First-principles data

monoclinic BiSb₃S₃Te₃ (#6), 2D sheet, 2 layers / HSE06+D3 / cleavage energy: 0.2 J m-2
monoclinic Ti₂ZrMoTe₈ (#10), 2D sheet, 2 layers / rVV10 (remark: not the ground state) / cleavage energy: 0.5 J m-2
CdCl2-type CdBr2 (R-3m), sheet, 5 layers / MACE-MPA-0+D3(BJ) (machine-learned potential) / cleavage energy: 0.2 J m-2
monoclinic BiInSb₂Se₆ (#8), 2D sheet, 2 layers / rVV10 / cleavage energy: 0.4 J m-2